1. PdSb3 (No. 204), 121Sb Mössbauer spectrum: r2SCAN+rVV10 antimony isomer shift referenced to InSb -1.64 mm/s, electric quadrupole interaction parameter eQV_zz for antimony -3.51 mm/s, Vzz at the Sb nucleus 8.00 ×10²¹ V/m², quadrupole asymmetry parameter for antimony 0.82